Computed values

r²SCAN + spin-orbit coupling gives n-type conduction in In1 Rb1 Te2 in I4/mcm, No. 140 a Seebeck coefficient (1e+18 cm⁻³ doping, 900 K) of -565 μV K⁻¹, a Seebeck coefficient (1e+19 cm⁻³ doping, 900 K) of -372 μV K⁻¹, a Seebeck coefficient (1e+20 cm⁻³ doping, 900 K) of -208 μV K⁻¹ and a Seebeck coefficient (1e+21 cm⁻³ doping, 900 K) of -89 μV K⁻¹. r2SCAN gives O11 P2 W2 in Pnma, No. 62 a phonon free energy Fph(50 K) of 91 meV atom⁻¹, a phonon free energy Fph(100 K) of 90 meV atom⁻¹, a phonon free energy Fph(200 K) of 82 meV atom⁻¹, a phonon free energy Fph(298 K) of 68 meV atom⁻¹, a phonon free energy Fph(600 K) of -7 meV atom⁻¹ and a phonon free energy Fph(1000 K) of -158 meV atom⁻¹. r2SCAN gives CoSb3 in Im-3 a Frohlich constant for electrons of 0.080, an electron polaron binding energy of 2.3 meV, a polaron effective mass m*p (electron) of 0.21 m_e, a hole Fröhlich coupling constant of 0.057, a h⁺ polaron binding energy of 1.7 meV and a hole polaron effective mass of 0.10 m_e. HSE06 gives Cu2MnTiS4 in I-42m an electronic dielectric constant of 7.84, an optical index n of 2.80, an optical birefringence of 0.137, a reflectivity below the band gap of 0.224 and an electronic polarizability αe of 25.6 Å³ per formula unit.